DFT results

- tetragonal IrRhSn4 (P4/mmm): r2SCAN density of states within about 0.2 eV of the Fermi level 0.372 states/eV per atom
- orthorhombic Ta5Al (Cmmm): r²SCAN-L density of states within about 0.2 eV of the Fermi level 0.992 states/eV per atom
- cubic Mg2Pd (Fm-3m): r2SCAN density of states within about 0.2 eV of the Fermi level 0.307 states/eV per atom, mean Fermi velocity 10.55 10⁵ m/s, shear modulus (Hill average) 20.82 GPa, Young's modulus (Hill average) 56.19 GPa, elastic constant C11 100.0 GPa, elastic constant C12 43.26 GPa
- rhombohedral Sn3Si2 (R-3m), (0001) in-plane biaxial strain of +2%: r2SCAN density of states within about 0.2 eV of the Fermi level 0.029 states/eV per atom, energy relative to the unstrained cell 8.973 meV/atom, mean in-plane stress, positive in tension 2.434 GPa
- rhombohedral Ti3TaC2N2 (R-3m), (10-10) in-plane biaxial strain of +1.5%: r2SCAN density of states within about 0.2 eV of the Fermi level 0.346 states/eV per atom
- hexagonal Hf6AlGaP (P-6): HSE06 density of states within about 0.2 eV of the Fermi level 0.396 states/eV per atom
- tetragonal Ca2FeIr4Ge3 (P-4m2): PBEsol+SOC density of states within about 0.2 eV of the Fermi level 0.577 states/eV per atom, largest spin moment on one atom 2.710 μB, largest orbital moment on one atom, in size 0.089 μB
- monoclinic RhCu4Al5 (C2/m), (010) in-plane biaxial strain of +3%: MS0 density of states within about 0.2 eV of the Fermi level 0.285 states/eV per atom
- tetragonal SnGe3Pb6 (I-4m2): v2-sregTM density of states within about 0.2 eV of the Fermi level 0.207 states/eV per atom
- tetragonal ZrAg5 (P4/mmm): TM density of states within about 0.2 eV of the Fermi level 0.503 states/eV per atom
- orthorhombic Ni3Mn3Ga2 (Pmmm): r2SCAN (remark: not the ground state) density of states within about 0.2 eV of the Fermi level 0.408 states/eV per atom, spin polarisation near the Fermi level -17.46 %, largest spin moment on one atom 3.752 μB
- Ag9Cu (P4/m), -1.5% biaxial strain in the (100) plane: AM05 density of states within about 0.2 eV of the Fermi level 0.264 states/eV per atom
- MnNbZn4 (F-43m), on the lattice of TiNbZn4: vdW-DF density of states within about 0.2 eV of the Fermi level 0.572 states/eV per atom, spin polarisation near the Fermi level 44.58 %, largest spin moment on one atom 2.828 μB
- orthorhombic VClBr3 (Pmn21), under an applied pressure of 0.5 GPa: rev-vdW-DF2 density of states within about 0.2 eV of the Fermi level 0.927 states/eV per atom, spin polarisation near the Fermi level 100 %, largest spin moment on one atom 1.003 μB
- cubic TaPd7 (Fm-3m): MS2 density of states within about 0.2 eV of the Fermi level 0.803 states/eV per atom
- BaCu4P2 (R-3m), -3% biaxial strain in the (0001) plane, other dimensions held: r2SCAN density of states within about 0.2 eV of the Fermi level 0.272 states/eV per atom, mean in-plane stress, positive in tension -8.412 GPa
- AgIn6Sb (P4/mmm): PBEsol density of states within about 0.2 eV of the Fermi level 0.444 states/eV per atom
- trigonal In4Pb (P-3m1): HSE06 density of states within about 0.2 eV of the Fermi level 0.399 states/eV per atom
- rhombohedral HfZrVSe6 (R3): r²SCAN+D3(BJ) density of states within about 0.2 eV of the Fermi level 0.364 states/eV per atom, spin polarisation near the Fermi level 70.71 %, largest spin moment on one atom 1.468 μB
- monoclinic V3Te2Se4 (Cm), uniaxially strained by -1% along [010]: rev-vdW-DF2 density of states within about 0.2 eV of the Fermi level 0.547 states/eV per atom, energy relative to the unstrained cell 0.573 meV/atom, uniaxial stress, positive in tension -0.912 GPa
- monoclinic WInOCl4 (C2/m), cell parameters taken from WInOBr4: OFR2 (remark: doubtful: the average over energy may be far from the value at the Fermi level itself, and can even change the other way) density of states within about 0.2 eV of the Fermi level 0.834 states/eV per atom
- tetragonal Ti4Ru5Al (P4/mmm), uniaxially strained by +1.2% along [100]: OFR2 density of states within about 0.2 eV of the Fermi level 0.243 states/eV per atom
- D019 Ti3Sn, uniaxially strained by +1.5% along [0001]: r2SCAN (remark: doubtful: the average over energy may be far from the value at the Fermi level itself, and can even change the other way) density of states within about 0.2 eV of the Fermi level 1.053 states/eV per atom
- tetragonal SbAsSe (P4/nmm): PBEsol density of states within about 0.2 eV of the Fermi level 0.344 states/eV per atom
- tetragonal Sc2OsNi (P4/mmm): revTPSS (remark: doubtful) density of states within about 0.2 eV of the Fermi level 0.363 states/eV per atom
- trigonal Ag8Li (P-3m1): r2SCAN density of states within about 0.2 eV of the Fermi level 0.266 states/eV per atom
- antiperovskite Sc3InN (Pm-3m), at 6 GPa: r²SCAN-L density of states within about 0.2 eV of the Fermi level 0.474 states/eV per atom
- B2 ZnZr: LDA density of states within about 0.2 eV of the Fermi level 0.302 states/eV per atom, mean Fermi velocity 3.254 10⁵ m/s
- tetragonal NiLi8 (I4/mmm): PBEsol density of states within about 0.2 eV of the Fermi level 0.447 states/eV per atom
- monoclinic AuSbSe (C2/m), under an applied pressure of 4 GPa: r2SCAN density of states within about 0.2 eV of the Fermi level 0.266 states/eV per atom
- tetragonal SnGe7C2 (I-4m2), uniaxially strained by +1.5% along [100]: GFN1-xTB (tight binding) density of states within about 0.2 eV of the Fermi level 0.187 states/eV per atom, energy relative to the unstrained cell -0.460 meV/atom, uniaxial stress, positive in tension 0.178 GPa
- CeNi2P2 (I4/mmm), +1.6% biaxial strain in the (100) plane: r2SCAN (remark: doubtful: the average over energy may be far from the value at the Fermi level itself, and can even change the other way) density of states within about 0.2 eV of the Fermi level 0.996 states/eV per atom